{"compound": "CaGeN", "space_group": "P4/nmm", "system": "neutral V_Ca, 24 atoms/cell", "method": "DFT-r2SCAN", "DOS within ~0.4 eV of EF [states/eV per atom]": 0.172}
{"compound": "BaCa2Mg2In2(11-20) surface", "space_group": "R-3m", "system": "5.1 Å thick", "method": "DFT-PBEsol", "DOS within ~0.2 eV of EF [states/eV per atom]": 1.168}